* Ba2H3NSe6 in P-62m: PBE V/N 25.1 Å^3/atom
* ordered HgS0.5Se0.5 in #156: SevenNet-l3i5 (machine-learned potential) V/N 29.0 Å^3/atom
* Nb2CN in #166: PBEsol V/N 10.8 Å^3/atom
* copper tantalum telluride in #215: PBEsol V/N 25.2 Å^3/atom
* SrCaTi2O6 in #225: r2SCAN V/N 11.7 Å^3/atom
* TiTaRu2 in #123: PET-MAD-S 1.6 (machine-learned potential) V/N 15.3 Å^3/atom
* ordered WS1.5Se0.5 in #6: MACE-MPA-0+D3(BJ) (machine-learned potential) V/N 18.3 Å^3/atom
* FeNi2 in Pmmm: EAM (force field) V/N 10.5 Å^3/atom
* ThRhGa in P-62m: PET-OMat-S (machine-learned potential) V/N 20.8 Å^3/atom
* Ta2V in #139: PET-MAD-S 1.6 (machine-learned potential) V/N 16.7 Å^3/atom
* Ta3Nb3C2N4 in #8: PET-OMat-S (machine-learned potential) V/N 11.8 Å^3/atom
* silver bismuth tetraiodide in #74: r2SCAN V/N 40.2 Å^3/atom